DFT results

* non-crystalline InGaZnO4 formed by cooling at 3 kelvin per picosecond, O atom (bonded to 2 In and 2 Zn at 1.94 to 2.27 Å), defect-free quenched configuration #5: r2SCAN (remark: such values missed their lab check; a learned potential made the glass) ¹⁷O quadrupole coupling constant (C_Q) 2.44 MHz, η (EFG) 0.73
* a-In–Ga–Zn–O with cation ratio In:Ga:Zn = 2:1:1, O atom (bonded to 1 In and 2 Ga; 3.19 Å from the defect) at interstitial H (charge -1; as H on metal; nearest metals Zn at 1.7 Å, Zn at 1.8 Å, In at 2.1 Å, In at 3.1 Å and In at 3.3 Å): LAK on r2SCAN geometries (remark: such values missed their lab check; a learned potential made the glass; usually not the lowest form at this charge) ¹⁷O quadrupole coupling constant (C_Q) 4.65 MHz
* amorphous In-Ga-Zn oxide (In:Ga:Zn = 2:2:1), O atom (bonded to 1 In and 2 Ga at 1.88 to 2.13 Å), defect-free, quenched sample 1: LAK on r2SCAN geometries (remark: such values missed their lab check; a learned potential made the glass) ¹⁷O quadrupole coupling constant (C_Q) 4.76 MHz
* amorphous indium-zinc oxide (2:1 In:Zn), O atom (bonded to 3 In and 1 Zn at 2.04 to 2.24 Å), defect-free quenched configuration #1: r2SCAN with semicore states (remark: such values missed their lab check; a learned potential made the glass) ¹⁷O quadrupole coupling constant (C_Q) 2.86 MHz